With DFT (PBEsol), we obtain for MgNb$_{2}$Rh$_{3}$ [P4/mmm] (remark: without LO-TO splitting) a highest zone-center phonon of 297 cm-1. Calculations on the (10-11) surface of BaGa3 [P63/mmc] (7.3 Å film) with DFT (PBEsol) yield a calculated band gap of 0.00 eV. Calculations on a neutral Al vacancy (next to 8 Al and 2 Ru) in YRuAl11 [P-1] (26-atom cell) with mBEEF yield a density of states within about 0.4 eV of the Fermi level of 0.374 states/eV per atom. Calculations on neutral H in an interstitial position in double perovskite LiLa$_{2}$SbO$_{6}$ (40-atom cell, μ$_{i}$ = μ$_{i}$(pure element)) with WC (remark: doubtful: it includes the strain energy of another functional's geometry) yield a formation energy of 1.49 eV. Calculations on Cd substituting for Al in Mg2AgAlTe4 [I-42m] (1 in 5) with DFT (LDA) (remark: doubtful: it includes the strain energy of another functional's geometry) yield a substitution energy of 1.19 eV. With AM05, we obtain for W at the Cu position (site 1 of 2) in BaCu$_{3}$O$_{4}$ [Cmmm] (sublattice concentration 1/12) (remark: doubtful: the moment doesn't fit the electron count, so bands are partly filled on this k-mesh) a net spin moment of the cell of 1.827 μB and a largest spin moment on one atom of 0.221 μB. With SevenNet-0 (machine-learned potential), we obtain for Sb at the Zr position in rocksalt zirconium nitride [Fm-3m] (sublattice concentration 1/16) a substitution energy of 6.06 eV. Calculations on Ag$_{2}$Cu$_{3}$In (010) [Cm] (t$_{film}$ = 9.1 Å) with DFT (PBEsol) yield a surface energy of 1.28 J/m2. With hybrid DFT (HSE06), we obtain for TiSn$_{3}$S$_{4}$Te$_{4}$ [C2/m] a density of states within about 0.4 eV of the Fermi level of 0.242 states/eV per atom. With DFT (r2SCAN), we obtain for neutral N in an interstitial position in Sc$_{6}$PtTe$_{2}$ [P31m] (27-atom simulation cell) a largest shift of a host atom of 0.332 Å. With GAM, we obtain for a neutral Zn self-interstitial in Zr$_{4}$ZnN$_{3}$ [P6$_{3}$/mmc] (48-atom simulation cell) a density of states within about 0.4 eV of the Fermi level of 0.324 states/eV per atom. Calculations on Si substituting for Ga (site 2 of 5) in InGa5N5As [Cm] (1 in 15) with DFT (PBEsol) yield a density of states within about 0.4 eV of the Fermi level of 0.087 states/eV per atom. Calculations on L21 VNi$_{2}$Ga with BEEF-vdW yield a density of states within about 0.4 eV of the Fermi level of 1.028 states/eV per atom. Calculations on Cd at the Zn position (site 1 of 5) in IrZn$_{15}$ [P-6m2] (sublattice concentration 1/45) with r2SCAN+SOC (remark: doubtful: it includes the strain energy of another functional's geometry) yield a substitution energy of 0.45 eV. With AM05, we obtain for Pt substituting for Ge in α-quartz GeO2 [P3121] (1 in 9) a net spin moment of the cell of 2 μB and a largest spin moment on one atom of 0.904 μB. With DFT (r2SCAN), we obtain for a neutral Ca self-interstitial in Ca$_{2}$HfPt$_{7}$P$_{3}$ [I-4m2] (26-atom simulation cell) (remark: doubtful: the result may have an error that comes from the set-up or the analysis) a largest shift of a host atom of 2.525 Å. Calculations on ZrSnS$_{4}$ (110) [Imma] (t$_{film}$ = 10.3 Å) with HSE03 yield an electron affinity of 4.91 eV. With DFT (PBEsol), we obtain for a neutral O self-interstitial in Ba$_{2}$TiRuO$_{6}$ [I4/mmm] (30-atom cell, μ$_{i}$ = μ$_{i}$(pure element)) a formation energy of 2.21 eV. With DFT (LDA), we obtain for Ru at the Co position in Fe$_{6}$Co$_{2}$PdNi$_{3}$ [P2/m] (sublattice concentration 1/4) a density of states within about 0.4 eV of the Fermi level of 1.267 states/eV per atom, a spin polarisation near the Fermi level of 0.27 %, a net spin moment of the cell of 35.09 μB and a largest spin moment on one atom of 2.405 μB. With r2SCAN+rVV10, we obtain for a freestanding sheet of TaMoReSe$_{6}$ [Cm] (1L nanosheet) an electron affinity of 4.25 eV. With DFT (r2SCAN), we obtain for IrPt$_{8}$ (110) [I4/mmm] (t$_{film}$ = 5.9 Å) a mean distance to the nearest neighbour of 2.713 Å, a distance between the film's outermost nuclei of 3.794 Å and a shortest distance between two atoms of 2.704 Å. Calculations on Ag$_{8}$Zn$_{2}$Ga (001) [C2/m] (t$_{film}$ = 12.2 Å) with DFT (PBEsol) yield a surface energy of 1.24 J/m2. With HLE16, we obtain for Ga$_{2}$AlPAs$_{2}$ (010) [Imm2] (t$_{film}$ = 5.9 Å) an electron affinity of 5.34 eV. Calculations on BiI2Br [P1] with WC (remark: doubtful: it includes the strain energy of another functional's geometry) yield an energy of mixing from BiBr3 and BiI3 in the R-3 structure of 2.753 meV/atom.